Computed values

At the GGA-PBEsol level, InBPSb (Pmm2) shows an average DOS within approximately ±0.2 eV of the Fermi level of 0.445 states/eV per atom and an avg. Fermi velocity v<sub>F</sub> of 6.730 10⁵ m/s.
According to revPBE, rock-salt AsB has an average DOS within approximately ±0.2 eV of the Fermi level of 0.393 states/eV per atom and an avg. Fermi velocity v<sub>F</sub> of 12.43 10⁵ m/s.
At the r²SCAN level, GeTh<sub>2</sub> (I4/mcm) shows an average DOS within approximately ±0.2 eV of the Fermi level of 0.614 states/eV per atom.
At the DFT-LDA level, MoSi<sub>4</sub>Ti<sub>2</sub>W (Pm) ((001) biaxial strain, ε = +1%) shows an average DOS within approximately ±0.2 eV of the Fermi level of 0.491 states/eV per atom, an E<sub>strain</sub> of 2.876 meV/atom and a mean biaxial stress (tension positive) of 3.369 GPa.
According to GGA-PBEsol, AlLiSi (P4/nmm) has an average DOS within approximately ±0.2 eV of the Fermi level of 0.179 states/eV per atom, a G<sub>H</sub> of 22.37 GPa, a VRH Young's modulus of 57.79 GPa, a c<sub>11</sub> of 83.21 GPa, a c<sub>12</sub> of 44.64 GPa and a c<sub>13</sub> of 20.30 GPa.
At the DFT-LDA level, CNb (R3m) shows an average DOS within approximately ±0.2 eV of the Fermi level of 0.448 states/eV per atom and an avg. Fermi velocity v<sub>F</sub> of 3.034 10⁵ m/s.
According to PBEsol+D3(BJ), Cd4S3Se (C2/m) has an average DOS within approximately ±0.2 eV of the Fermi level of 0.083 states/eV per atom.
At the GGA-PBEsol level, Si<sub>4</sub>TiW<sub>2</sub>Zr (Pm) (shear strain of +1.5% between the [010] and [001] directions) shows an average DOS within approximately ±0.2 eV of the Fermi level of 0.647 states/eV per atom, an E<sub>strain</sub> of 1.212 meV/atom and a shearing stress (τ) of 1.754 GPa.